According to HSE, the (110) surface of Ti5Mo3 (P4/mmm) (film thickness 9.0 Å) (remark: doubtful: it includes the strain energy of another functional's geometry) has a surface formation energy of 2.2 J m-2.
At the GGA-PBEsol level, the (100) surface of ErSF (P4/nmm) (film thickness 5.6 Å) (remark: not the ground state) shows a surface formation energy of 0.7 J m-2.
At the r²SCAN+D3(BJ)-ATM level, the (110) surface of BaGeAs2 (I-42d) (15.8 Å film) shows a surface formation energy of 0.5 J m-2.
According to EAM (force field), the (100) surface of Ta3Al2 (P4/mbm) (film thickness 13.8 Å) has a surface formation energy of 1.1 J m-2.